Calculated properties

At the detailed balance with unit sticking on rev-vdW-DF2 level, adsorbed cyclo-C(CHCH2)CHCHCHCHCH on the (10-11) surface of ruthenium (remark: this method missed its lab check on binding energies) shows a log10(k_des/s⁻¹) at 200 °C of -23.5, a log10(k_des/s⁻¹) at 300 °C of -16.0 and a log10(k_des/s⁻¹) at 400 °C of -10.7.

At the detailed balance with unit sticking on optB88-vdW//rev-vdW-DF2 level, Ir(EtCp)(CO)2 adsorbed on Ir(111) (remark: the same calculation in rev-vdW-DF2 missed its lab check on binding energies) shows a log10(k_des/s⁻¹) at 200 °C of -18.7, a log10(k_des/s⁻¹) at 300 °C of -12.1 and a log10(k_des/s⁻¹) at 400 °C of -7.5.

According to detailed balance with unit sticking on RPBE//rev-vdW-DF2, MoOI3/MoSi2(10-11) (hexagonal phase, Si termination) (remark: the same calculation in rev-vdW-DF2 missed its lab check on binding energies; the surface itself rearranges) has a log10(k_des/s⁻¹) at 200 °C of 3.0, a log10(k_des/s⁻¹) at 300 °C of 5.8 and a log10(k_des/s⁻¹) at 400 °C of 7.8.

At the detailed balance with unit sticking on rev-vdW-DF2 level, PF3 adsorbed on the Rh (211) facet (remark: this method missed its lab check on binding energies) shows a log10(k_des/s⁻¹) at 200 °C of -2.3, a log10(k_des/s⁻¹) at 300 °C of 0.9 and a log10(k_des/s⁻¹) at 400 °C of 3.1.

According to detailed balance with unit sticking on r2SCAN+rVV10//rev-vdW-DF2, MoOI2 adsorbed on the Mo (110) facet (remark: the same calculation in rev-vdW-DF2 missed its lab check on binding energies; some starts fell apart, so it may be short-lived) has a log10(k_des/s⁻¹) at 200 °C of -49.6, a log10(k_des/s⁻¹) at 300 °C of -37.6 and a log10(k_des/s⁻¹) at 400 °C of -29.3.

At the detailed balance with unit sticking on rev-vdW-DF2 level, surface-bound NH3 on silicon-terminated CoSi2(111) (remark: this method missed its lab check on binding energies) shows a log10(k_des/s⁻¹) at 200 °C of 7.2, a log10(k_des/s⁻¹) at 300 °C of 8.6 and a log10(k_des/s⁻¹) at 400 °C of 9.6.